## ScCoC (space group P42/mmc), ISPIN = 1
r2SCAN-L results
density of states within about 0.4 eV of the Fermi level: 0.646 states/eV per atom

## Sn2AsP (space group Amm2)
BEEF-vdW results
density of states within about 0.4 eV of the Fermi level: 0.277 states/eV per atom

## ScCo2C (space group P6222), at 10 GPa
mBEEF results
density of states within about 0.4 eV of the Fermi level: 0.755 states/eV per atom

## Sc9Al3N2 (space group P-3m1), at 4 GPa
hybrid DFT (HSE06) results
remark: doubtful: the average over energy may be far from the value at the Fermi level itself, and can even change the other way
density of states within about 0.4 eV of the Fermi level: 0.623 states/eV per atom